With optB88-vdW//rev-vdW-DF2, we obtain for the reaction Rh(EtCp)(chd)(g) + 69/2 O3(g) → Rh(s) + 13 CO2(g) + 69/2 O2(g) + 17/2 H2O(g) (chd: 1,3-cyclohexadiene) (remark: this method missed its lab check, putting depositions too far uphill) an electronic reaction energy ΔEr of -118.72 eV, a ΔG_rxn (200 °C, each gas at 1 bar) of -132.40 eV, a ΔG_rxn (300 °C, each gas at 1 bar) of -135.38 eV and a ΔG_rxn (400 °C, each gas at 1 bar) of -138.29 eV.
Calculations on the reaction 10/3 Al(CH3CH(CH2)CH3)3(g) + RuCl4(g) → RuAl2(s) + 4/3 AlCl3(g) + 10 CH3C(CH2)CH3(g) + 5 H2(g) with rev-vdW-DF2 (remark: this method missed its lab check, putting depositions too far uphill) yield an electronic reaction energy ΔEr of -1.06 eV, a ΔG_rxn (200 °C, each gas at 1 bar) of -10.76 eV, a ΔG_rxn (300 °C, each gas at 1 bar) of -12.48 eV and a ΔG_rxn (400 °C, each gas at 1 bar) of -14.20 eV.
Calculations on the 1:6 reaction of gaseous TiF4 and SiH3Cl yielding one formula unit of solid TiSi2 plus SiF4(g), 3 SiCl2(g) and 9 H2(g) with r2SCAN+rVV10//rev-vdW-DF2 (remark: this method missed its lab check, putting depositions too far uphill) yield an electronic reaction energy ΔEr of 3.37 eV, a ΔG_rxn (200 °C, each gas at 1 bar) of -0.13 eV, a ΔG_rxn (300 °C, each gas at 1 bar) of -0.78 eV and a ΔG_rxn (400 °C, each gas at 1 bar) of -1.43 eV.
With r2SCAN+rVV10//rev-vdW-DF2, we obtain for the reaction Co(tmeda)Cl2(g) + SiH4(g) → Co(s) + CH3N(CH3)CHCHN(CH3)CH3(g) + SiCl2(g) + 3 H2(g) (tmeda: tetramethylethylenediamine) (remark: this method missed its lab check, putting depositions too far uphill) an electronic reaction energy ΔEr of 2.77 eV, a ΔG_rxn (200 °C, each gas at 1 bar) of 0.42 eV, a ΔG_rxn (300 °C, each gas at 1 bar) of 0.01 eV and a ΔG_rxn (400 °C, each gas at 1 bar) of -0.40 eV.
With r2SCAN+rVV10//rev-vdW-DF2, we obtain for the reaction W((CH3)3CN)2(N(CH3)2)2(g) + 2 SiCl4(g) + 5 H2(g) → WSi2(s) + 2 CH3C(CH2)CH3(g) + 2 CH3NCH2(g) + 8 HCl(g) + 2 NH3(g) (remark: this method missed its lab check, putting depositions too far uphill) an electronic reaction energy ΔEr of 8.07 eV, a ΔG_rxn (200 °C, each gas at 1 bar) of 3.20 eV, a ΔG_rxn (300 °C, each gas at 1 bar) of 2.21 eV and a ΔG_rxn (400 °C, each gas at 1 bar) of 1.23 eV.
Calculations on the reaction Ru(CH2CHCHCH2)(PhEt)(g) + 2 CH3OH(g) → Ru(s) + 6 C2H4(g) + 2 CO(g) (PhEt: ethylbenzene) with RPBE//rev-vdW-DF2 (remark: this method missed its lab check, putting depositions too far uphill) yield an electronic reaction energy ΔEr of 2.79 eV, a ΔG_rxn (200 °C, each gas at 1 bar) of -1.63 eV, a ΔG_rxn (300 °C, each gas at 1 bar) of -2.45 eV and a ΔG_rxn (400 °C, each gas at 1 bar) of -3.26 eV.
With r2SCAN+rVV10//rev-vdW-DF2, we obtain for the reaction Pt(MeCp)(CH3)3(g) + 9 (CH3)2NNH2(g) → Pt(s) + 9 CH3NCH2(g) + 9 HCN(g) + 17 H2(g) (remark: this method missed its lab check, putting depositions too far uphill) an electronic reaction energy ΔEr of 19.13 eV, a ΔG_rxn (200 °C, each gas at 1 bar) of -2.45 eV, a ΔG_rxn (300 °C, each gas at 1 bar) of -5.97 eV and a ΔG_rxn (400 °C, each gas at 1 bar) of -9.54 eV.
Calculations on the reaction of gaseous MoI4 with 6 Si2Cl6(g) to give solid MoSi2, 6 SiCl4(g) and 4 SiCl3I(g) with rev-vdW-DF2 (remark: this method missed its lab check, putting depositions too far uphill) yield an electronic reaction energy ΔEr of -3.32 eV, a ΔG_rxn (200 °C, each gas at 1 bar) of -4.97 eV, a ΔG_rxn (300 °C, each gas at 1 bar) of -5.27 eV and a ΔG_rxn (400 °C, each gas at 1 bar) of -5.55 eV.
With r2SCAN+rVV10//rev-vdW-DF2, we obtain for the reaction Ni(dmap)2(g) + 5 AlH3(N(CH3)3)(g) → NiAl3(s) + 2 AlH2(dmap)(g) + 5 N(CH3)3(g) + 11/2 H2(g) (dmap: 1-dimethylamino-2-propoxide) (remark: this method missed its lab check, putting depositions too far uphill) an electronic reaction energy ΔEr of -3.70 eV, a ΔG_rxn (200 °C, each gas at 1 bar) of -7.96 eV, a ΔG_rxn (300 °C, each gas at 1 bar) of -8.78 eV and a ΔG_rxn (400 °C, each gas at 1 bar) of -9.60 eV.
Calculations on the reaction WCl5(g) + 5/4 N2H4(g) → W(s) + 5/4 N2(g) + 5 HCl(g) with rev-vdW-DF2 (remark: this method missed its lab check, putting depositions too far uphill) yield an electronic reaction energy ΔEr of 0.44 eV, a ΔG_rxn (200 °C, each gas at 1 bar) of -2.65 eV, a ΔG_rxn (300 °C, each gas at 1 bar) of -3.17 eV and a ΔG_rxn (400 °C, each gas at 1 bar) of -3.69 eV.
Calculations on the reaction Ni(iPr-dad)2(g) + 25 O3(g) → Ni(s) + 12 CO2(g) + 4 HCN(g) + 13 H2(g) + 25 O2(g) + H2O(g) (iPr-dad: 1,4-diisopropyl-1,4-diazabutadiene) with rev-vdW-DF2 (remark: this method missed its lab check, putting depositions too far uphill) yield an electronic reaction energy ΔEr of -72.55 eV, a ΔG_rxn (200 °C, each gas at 1 bar) of -94.29 eV, a ΔG_rxn (300 °C, each gas at 1 bar) of -98.32 eV and a ΔG_rxn (400 °C, each gas at 1 bar) of -102.31 eV.
With optB88-vdW//rev-vdW-DF2, we obtain for the reaction Hf(N(CH3)2)4(g) + SiH2Cl2(g) → HfSi(s) + 4 CH3NCH2(g) + 2 H2(g) + 2 HCl(g) (remark: this method missed its lab check, putting depositions too far uphill) an electronic reaction energy ΔEr of 6.82 eV, a ΔG_rxn (200 °C, each gas at 1 bar) of 2.25 eV, a ΔG_rxn (300 °C, each gas at 1 bar) of 1.45 eV and a ΔG_rxn (400 °C, each gas at 1 bar) of 0.64 eV.
Calculations on the overall reaction Mo(C6H6)2(g) + 24 H2O(g) → Mo(s) + 12 CO2(g) + 30 H2(g) with r2SCAN+rVV10//rev-vdW-DF2 (remark: this method missed its lab check, putting depositions too far uphill) yield an electronic reaction energy ΔEr of 11.90 eV, a ΔG_rxn (200 °C, each gas at 1 bar) of -1.93 eV, a ΔG_rxn (300 °C, each gas at 1 bar) of -3.73 eV and a ΔG_rxn (400 °C, each gas at 1 bar) of -5.61 eV.
With rev-vdW-DF2, we obtain for the reaction Ru(CO)5(g) + 3/2 AlH(CH3)2(g) → RuAl(s) + 1/2 Al(CH3)3(g) + 5 CO(g) + 3/2 CH4(g) (remark: this method missed its lab check, putting depositions too far uphill) an electronic reaction energy ΔEr of 0.48 eV, a ΔG_rxn (200 °C, each gas at 1 bar) of -2.26 eV, a ΔG_rxn (300 °C, each gas at 1 bar) of -2.81 eV and a ΔG_rxn (400 °C, each gas at 1 bar) of -3.34 eV.
With rev-vdW-DF2, we obtain for the reaction Ir(hfac)(CO)2(g) + 1/2 Si2H6(g) → Ir(s) + SiH3OC(CF3)(CHC(CF3)(O))(g) + 2 CO(g) (hfac: hexafluoroacetylacetonate) (remark: this method missed its lab check, putting depositions too far uphill) an electronic reaction energy ΔEr of 0.80 eV, a ΔG_rxn (200 °C, each gas at 1 bar) of -0.40 eV, a ΔG_rxn (300 °C, each gas at 1 bar) of -0.64 eV and a ΔG_rxn (400 °C, each gas at 1 bar) of -0.87 eV.
With optB88-vdW//rev-vdW-DF2, we obtain for the deposition of Mo5Si3(s) from 5 Mo(C6H6)2(g), 3 SiHCl3(g) and 3 H2(g) with release of 10 C6H6(g) and 9 HCl(g) (remark: this method missed its lab check, putting depositions too far uphill) an electronic reaction energy ΔEr of -3.38 eV, a ΔG_rxn (200 °C, each gas at 1 bar) of -9.20 eV, a ΔG_rxn (300 °C, each gas at 1 bar) of -10.41 eV and a ΔG_rxn (400 °C, each gas at 1 bar) of -11.60 eV.